Task: estimate the r2SCAN+rVV10 result for tetragonal FeGa$_2$S$_4$ (space group No. 82).
Answer: shear modulus G 21 GPa and Young modulus 56 GPa

Task: estimate the r2SCAN+rVV10 result for rhombohedral RbNaSn$_2$O$_3$ (space group No. 155).
Answer: computed lowest direct bandgap 1.87 eV